First-principles data

* elementary step H$_{2}$O$_{2}$* → OOH* + H* on CH$_{2}$CHCH$_{2}$-covered Rh(111) with 3.0 preadsorbed CH$_{2}$CHCH$_{2}$ per nm², 1.01 nm² cell: harmonic transition-state theory on rev-vdW-DF2 (remark: this method missed its lab check on clean surfaces' barriers; any barrier to entering the layer is left out; may be too fast, as any rise to the separated fragments isn't counted; a reactant or product has no intact minimum) log10 γ (reaction probability per gas-phase collision with the surface, no blocking by the layer, 300 °C) -1.0
* 180° ferroelectric domain wall parallel to (110) in the polar orthorhombic (Pca2_1) phase of HfO$_{2}$, with the tetragonal pattern kept and the polar layers in register: r2SCAN+rVV10 (remark: not checked against measurements) σ$_{DW}$ 395.6 mJ/m², domain-wall migration barrier for a one-step move of the whole wall, oxygen crossing the cation plane 780.1 mJ/m², change in polarization across the wall, with oxygen crossing the cation plane 136.1 μC cm⁻²
* hydroxylated α-Al2O3(0001), with 15.3 bridging OH per nm², reaction OH* + N2H4 → NHNH2* + H2O (surface group's replacement), 1.37 nm² cell: HSE06-D3(BJ)//r2SCAN+rVV10 (remark: the product isn't quite the equation's) theoretical E$_{gap}$ (thin slab, incl. surface states, after reaction, any gas product removed) 4.92 eV, E$_{HOMO}$ (slab, vs. vacuum, after reaction, any gas product removed) -5.60 eV, lowest unoccupied energy level of the product slab with respect to vacuum, without any gaseous by-product -0.68 eV
* bare (111)-oriented platinum surface, F atom (in F5Mo; bonded to Mo; one of 5 alike) of the adsorbed product of the step MoF6 → MoF5* + F*, coverage 0.94 per nm²: r2SCAN on r2SCAN+rVV10 geometries (remark: the program warned about the relaxation's electronic state; the product may have lower forms) Bader charge on F in the ground state -0.52 e, range (max − min) of F 1s shifts over like atoms in the initial-state approximation 0.19 eV
* one adsorbed Cr atom on an Ti(0001) substrate: transition-state theory on PBEsol (remark: the same calculation in r2SCAN+rVV10 missed its lab check on barriers; the program warned about an electronic state; only a scale, as the barrier is under 3 kT) single-path hopping rate in the most favorable direction at 25 °C 1.6e+11 s⁻¹, single-path hopping rate in the most favorable direction at 100 °C 2.6e+11 s⁻¹, single-path hopping rate in the most favorable direction at 250 °C 4.7e+11 s⁻¹, single-path hopping rate in the most favorable direction at 400 °C 6.5e+11 s⁻¹
* the aqueous cleavage of the B-O bond of B(OH)F-OSi(OH)3 (a cluster model of borosilicate glass) by H3PO4 with H3O⁺, 3 further explicit waters, etchant at 1 mol/L, its parts already together, associative path: ωB97M-V/C-PCM//B3LYP-D4 (remark: this method missed its lab check; the change with temperature is unreliable) base-10 logarithm of the per-bond Eyring rate in s⁻¹ at 80 °C and a pre-associated etchant concentration of 1 mol L⁻¹ 3.3, base-10 logarithm of the per-bond Eyring rate in s⁻¹ at 160 °C and a pre-associated etchant concentration of 1 mol L⁻¹ 3.2
* gaseous WH3, name: tungsten trihydride: G0W0@ωB97X-D3(BJ)//ωB97X-D3(BJ) (remark: not checked against measurements) negative of the energy of occupied level 1 relative to vacuum, counted from the highest, degenerate levels grouped 8.7 eV, negative of the energy of occupied level 2 relative to vacuum, counted from the highest, degenerate levels grouped 8.8 eV, negative of the energy of occupied level 3 relative to vacuum, counted from the highest, degenerate levels grouped 11.2 eV, negative of the energy of occupied level 4 relative to vacuum, counted from the highest, degenerate levels grouped 11.6 eV, negative of the energy of occupied level 5 relative to vacuum, counted from the highest, degenerate levels grouped 12.3 eV, negative of the energy of occupied level 6 relative to vacuum, counted from the highest, degenerate levels grouped 12.8 eV
* formation of cyclo[C(CH$_{2}$CH$_{3}$)CH$_{2}$CH$_{2}$CH$_{2}$CH]* and H* from cyclo[C(CH$_{2}$CH$_{3}$)CH$_{2}$CH$_{2}$CH$_{2}$CH$_{2}$]* on the RuAl(110) facet with Al/Ru termination: r2SCAN+rVV10//rev-vdW-DF2 (remark: the same calculation in rev-vdW-DF2 missed its lab check; the slab's lower magnetic state isn't used) activation barrier relative to the adsorbed reactant 0.01 eV
* the gas-phase protolysis MoO2BrF + HF → MoO2F2 + HBr: ωB97X-D3(BJ) S(TS) − S(separated reactants) at 298 K and 1 bar on the singlet spin surface -139.5 J/(mol K), change in zero-point energy on going from the free reactants to the singlet transition state -5.0 kJ/mol
* diffusion of the Ti self-interstitial in bulk rock-salt TiN: r²SCAN (remark: not checked against measurements) energy barrier for migration 0.16 eV
* SiO$_{2}$(101) surface (α-cristobalite) bearing 4.9 OH/nm² as single silanols, reaction O-Ni(C5H5)* + NH3 → O-Ni(NH2)* + CpH (co-reactant's ligand exchange; following O-H* + NiCp2 → O-Ni(C5H5)* + CpH; the grafted Ni is bonded to one O of the surface), 1.63 nm² cell: ωB97M-V//r2SCAN+rVV10 (remark: not checked against measurements) E$_{ads}$ before reaction (negative = bound) -1.05 eV, overall reaction energy, from separated reactants to separated products 1.31 eV, E$_{rxn}$ at the most stable site found (separated products vs. separated reactants) 1.08 eV, pre-desorption reaction energy, from separated reactants to adsorbed products 0.64 eV, energy of desorption of the gaseous product 0.67 eV
* V_O–N complex near the a-ZrO$_{2}$/a-SiO$_{2}$ interface, 1.2 Å into the amorphous ZrO2 from interface 1: HISS (remark: one site in one model; the defect moves or rebonds away from this site; a lower structure may be missing; includes a wider rearrangement of the stack; an unsure charge correction; not checked against measurements) binding energy with respect to atomic N (positive = exothermic binding) at E$_{F}$ = E$_{V}$ of amorphous ZrO$_{2}$ 10.05 eV, binding energy of N relative to a free N atom (positive if bound), Fermi level at midgap of amorphous ZrO$_{2}$ 1.99 eV
* the gas-phase dissociative electron attachment e⁻ + VCl3(OEt) → VCl2(OEt) + Cl⁻: CCSD(T)//ωB97X-D3(BJ) (remark: not checked against measurements; some of this molecule's thresholds have a large triples correction) thermochemical threshold E$_{th}$(0 K) -0.24 eV
* interstitial O near the interface of amorphous HfO2 on amorphous In3GaZn2O8, 5.1 Å into the amorphous HfO2 from interface 1, bonded to 2 Hf + 1 O at charge 0, bonded to 3 Hf at charge -2: HISS (remark: one site in one model; shallow levels aren't counted) stable charge state at the VBM of amorphous In$_{3}$GaZn$_{2}$O$_{8}$ 0.00 e, equilibrium defect charge in the n-type limit, E$_{F}$ = E$_{C}$ of amorphous In$_{3}$GaZn$_{2}$O$_{8}$ -2 e
* B_Si at a Si dangling-bond site backed by three Si atoms near the Si(001)/HfO$_{2}$ interface, 0.7 Å into the Si from interface 2, the lower (001) face of Si against HfO2: HSE (remark: one site in one model; this method missed its lab check) 0/-1 CTL with respect to the VBM of Si 0.82 eV
* vacant Si site near the interface between a SiO$_{2}$ overlayer and Si$_{0.75}$Ge$_{0.25}$(001) constrained to the in-plane lattice of Si, 3.5 Å into the Si0.75Ge0.25 from interface 1, at a site bonded to 1 Ge + 3 Si: HISS (remark: one site in one model; shallow levels aren't counted; a nearby site is lower; a lower state of another sort isn't counted; includes a wider rearrangement of the stack) stable charge state q at E$_{F}$ = E$_{V}$ (Si$_{0.75}$Ge$_{0.25}$) 0.00 e, stable charge q at the Si$_{0.75}$Ge$_{0.25}$ conduction-band edge Fermi level position -2 e